[harmonic transition-state theory on RPBE//rev-vdW-DF2] H elimination from adsorbed SiH₃N(CH₃)₂ to adsorbed SiH₂N(CH₃)₂ on Si-terminated CoSi₂(111) carrying 4.0 Cp/nm², slab area 1.49 × 10⁻¹⁴ cm² per cell (remark: the layer has a lower arrangement that the search missed; the saddle has no imaginary mode on a rigid slab; the layer rearranges into a higher form than its reference, and a lower one may exist; may be too fast, as any rise to the separated fragments isn't counted): log10 of the reaction probability per collision from the gas (300 °C, if the layer doesn't block it) = -25.7
[harmonic transition-state theory on rev-vdW-DF2] reaction Ru(C6H6)(chd)* → Ru(chd)* + C6H6* on Ru(10-15) precovered with 5.9 CO per nm², 1.69 nm² cell, chd: 1,3-cyclohexadiene (remark: this method missed its lab check on clean surfaces' barriers; the barrier may be too high, as the path starts above the reactants' lowest state; any barrier to entering the layer is left out; may be too fast, as any rise to the separated fragments isn't counted): log10 of the reaction probability per collision from the gas (300 °C, if the layer doesn't block it) = 0.0